First-principles data

cubic TiW3 in No. 225 by r2SCAN meta-GGA → B0 262 GPa
trigonal Cu6Te2Se in No. 164 by r2SCAN meta-GGA → formation enthalpy -0.1 eV/atom
orthorhombic AgMnVO4 in No. 62 by r²SCAN+U+rVV10 → total magnetic moment per atom 0.0 μB/atom
Cd6(OH)S5Cl in P21/m, (001) surface by HSE06, as a correction to r²SCAN+rVV10 → ionization energy (HSE06) 7.61 eV, E_vac − E_CBM (HSE06, most stable face) 5.28 eV
hexagonal TlAg3CdTiO6 in No. 188 by DD-r²SCANH with spin-orbit coupling → difference between the lowest direct and fundamental band gaps (E_dir − Eg) in DD-r2SCANH 0.02 eV
AlGeP in P3m1 by r2SCAN meta-GGA → high-frequency dielectric constant ε∞ (r2SCAN) 9.79
cubic Fe4AlSi3 in No. 229, v_Fe× center, Fe-rich by r2SCAN meta-GGA → defect formation energy 0.9 eV
monoclinic KLiCu2Si4O10F2 in No. 12 by r²SCAN+U → total magnetic moment per atom 0.0 μB/atom
monoclinic SbTe5 in No. 5 by r²SCAN+D4 → average surface energy γ_avg of the Wulff particle 0.23 J m⁻², percentage of total facet area from the dominant form in the equilibrium morphology 27 %
orthorhombic CsCuTiSeS2 in No. 63 by r²SCAN+rVV10 → crystallographic density Dx 4.63 g/cm^3, signed distance to the hull of all other phases (positive above) 39 meV/atom, cohesive energy Ec 4.36 eV/atom, density of states at the Fermi level 0.12 per eV per atom
hexagonal BaAu4Zn6 in No. 187 by r2SCAN meta-GGA → volume per atom 19 Å3/atom
(20-1)-oriented monoclinic La5Y3O12 surface in No. 6 by r2SCAN meta-GGA → surface formation energy 0.8 J m⁻²
monoclinic HfZr3Sn4O12 in No. 7, N_O center by the study of a defect (r²SCAN+rVV10, against HSE06's band edges) → defect formation energy E_f (EF at midgap, most favorable chemical potentials) 1.27 eV
rhombohedral Ba2PF in No. 166 by HSE06 hybrid DFT → calculated lowest direct bandgap 1.82 eV, calculated E_gap with SO coupling 1.73 eV
orthorhombic Ba2ScInSe5 in No. 36 by HSE06 hybrid DFT → calculated energy band gap 2.2 eV
WTe2 in Pmn21 by r²SCAN+rVV10 → crystallographic density Dx 9.23 g/cm^3, signed distance to the hull of all other phases (positive above) -72 meV/atom, cohesive energy Ec 4.58 eV/atom, density of states at the Fermi level 0.13 per eV per atom [observed: density 9.43 g/cm³ (orthorhombic, 298 K)]